Calculated properties

Compound  Symmetry  experiment  Method  Modulus of elasticity in shear [GPa]  Elastic modulus (E) [GPa]
ZnV3O7  Pnma  -  r2SCAN+U  38  98
Ba<sub>3</sub>Mo<sub>2</sub>O<sub>8</sub>  C2  -  r2SCAN+U  25  65
zinc tantalate  Imm2  -  r2SCAN+rVV10  83  218
CdGaGd  P-62m  -  r2SCAN meta-GGA  51  123
β-brass (CuZn)  Pm-3m  shear modulus = 36.9 GPa (298 K, Hill average of single-crystal elastic constants, ultrasonic); CuZn (bcc): Young's modulus = 98.067 GPa (polycrystal)  r2SCAN meta-GGA  41  111
ordered Hf<sub>0.5</sub>Ti<sub>0.5</sub>C  R-3m  -  r2SCAN meta-GGA  189  453
N<sub>5</sub>O<sub>2</sub>Zr<sub>5</sub>  C2/m  -  r2SCAN meta-GGA  128  326
Ca2MgWO6  P21/c  -  r2SCAN meta-GGA  87  219
TiPN3  C2/c  -  r2SCAN meta-GGA  142  355
Fe<sub>4</sub>GaMn  P-1  -  r2SCAN meta-GGA  66  171
ruarsite (AsRuS)  P2<sub>1</sub>/c  -  r2SCAN+rVV10  117  285
As<sub>2</sub>InSe<sub>6</sub>  C2/c  -  r2SCAN+rVV10  8  21
AgGaPd<sub>2</sub>  P4/mmm  -  r2SCAN meta-GGA  46  125
Sc4C3  I-43d  -  r2SCAN meta-GGA  70  176
Er<sub>2</sub>O<sub>6</sub>Te  P4<sub>2</sub>/mnm  -  r2SCAN meta-GGA  81  211
In<sub>2</sub>Mg<sub>3</sub>Se<sub>6</sub>  R-3m  -  r2SCAN+rVV10  20  51